Calculated properties

compound & case & method & remark & result \\
\hline
amorphous gallium-zinc oxide (1:5 Ga:Zn) & Zn atom (bonded to 4 O; 3.76 Å from the defect) at an O vacancy with one H 2.3 Å away (charge -1; as H on metal; the missing O was bonded to 1 Ga and 3 Zn; the metals nearest to the vacant site are Zn at 1.3 Å, Ga at 1.5 Å, Zn at 2.0 Å, Zn at 2.4 Å and Zn at 3.5 Å) & r2SCAN & such values missed their lab check; a learned potential made the glass; metals trap two of the electrons, and in HSE06 such forms are almost never as stable as charge +1 & C_Q(⁶⁷Zn) 26.9 MHz; EFG asymmetry parameter η 0.13 \\
amorphous gallium-zinc oxide (1:1 Ga:Zn) & Zn atom (bonded to 4 O; to 5 O without the defect; 2.04 Å from the defect) at an O vacancy (charge +2; the missing O was bonded to 2 Ga and 1 Zn; nearest metals Ga at 1.9 Å, Zn at 2.0 Å, Ga at 2.7 Å, Ga at 3.3 Å and Zn at 3.4 Å) & LAK on r2SCAN geometries & such values missed their lab check; a learned potential made the glass & C_Q(⁶⁷Zn) 40.1 MHz \\
amorphous indium-zinc oxide (1:5 In:Zn) & Zn atom (bonded to 4 O; 2.41 Å from the defect) at interstitial H (charge +1; as a hydroxyl; nearest metals Zn at 2.4 Å, Zn at 2.4 Å, Zn at 2.5 Å, Zn at 2.6 Å and Zn at 2.7 Å) & HSE06 on r2SCAN geometries & such values missed their lab check; a learned potential made the glass; includes a lasting rearrangement of the glass; the sign means little, as η is near 1 & C_Q(⁶⁷Zn) -26.6 MHz \\
amorphous indium-zinc oxide (1:2 In:Zn) & Zn atom (bonded to 4 O; 3.93 Å from the defect) at interstitial H (charge +1; as a hydroxyl; nearest metals Zn at 2.4 Å, Zn at 2.5 Å, Zn at 2.6 Å, In at 2.7 Å and Zn at 3.0 Å) & HSE06 on r2SCAN geometries & such values missed their lab check; a learned potential made the glass & C_Q(⁶⁷Zn) 24.5 MHz \\
amorphous indium-zinc oxide (1:3 In:Zn) & Zn atom (bonded to 4 O at 1.95 to 2.16 Å), no defects, quench #5 & r2SCAN & such values missed their lab check; a learned potential made the glass & C_Q(⁶⁷Zn) 25.9 MHz; EFG asymmetry parameter η 0.49 \\
a-In–Ga–Zn–O with cation ratio In:Ga:Zn = 5:1:6 & Zn atom (bonded to 4 O at 1.95 to 2.02 Å), no defects, quench #7 & r2SCAN & such values missed their lab check; a learned potential made the glass & C_Q(⁶⁷Zn) -13.9 MHz; EFG asymmetry parameter η 0.28 \\
a-In–Ga–Zn–O with cation ratio In:Ga:Zn = 2:1:1 & Zn atom (bonded to 4 O; 2.52 Å from the defect) at an O vacancy with one H 2.9 Å away (charge -1; as H on metal; the missing O was bonded to 2 In, 1 Ga and 1 Zn; the metals nearest to the vacant site are Ga at 1.6 Å, In at 1.9 Å, Zn at 2.3 Å, In at 2.3 Å and Zn at 3.0 Å) & HSE06 on r2SCAN geometries & such values missed their lab check; a learned potential made the glass; it may ionize in a larger cell; metals trap two of the electrons, and in HSE06 such forms are almost never as stable as charge +1 & C_Q(⁶⁷Zn) 23.1 MHz \\
a-InGaZnO4 (cooling rate 3 K/ps) & Zn atom (bonded to 5 O; 3.53 Å from the defect) at an O vacancy (charge +2; the missing O was bonded to 2 In and 1 Ga; nearest metals In at 2.0 Å, Ga at 2.1 Å, Ga at 2.5 Å, In at 2.7 Å and Ga at 3.3 Å) & HSE06 on r2SCAN geometries & such values missed their lab check; a learned potential made the glass & C_Q(⁶⁷Zn) 13.6 MHz \\